Computed values

wurtzite AlN (P63mc), Sr on Al's site, charge +1, spin 1, about Cs symmetry, nucleus: Al with 4 N at 1.85 to 1.94 Å, 1.94 Å from the atom with the most spin, mean of 2 alike; r²SCAN on HSE06 geometries (remark: the isotropic part lacks core polarization); isotropic ²⁷Al hyperfine coupling a: -9.92 MHz; axial ²⁷Al hyperfine coupling b (A∥ = a + 2b): 0.29 MHz
θ-Al2O3 (C2/m), vacancy of O next to interstitial H, charge 0, spin 1/2, on the O site with 3 Al at a mean 1.79 Å, about Cs symmetry, nucleus: Al with 3 O at 1.76 to 1.80 Å and 1 H at 1.93 Å, with the most spin, mean of 2 alike; r²SCAN on HSE06 geometries (remark: this charge is never the stable one; the isotropic part lacks core polarization); isotropic ²⁷Al hyperfine coupling a: 423 MHz; axial ²⁷Al hyperfine coupling b (A∥ = a + 2b): 26.2 MHz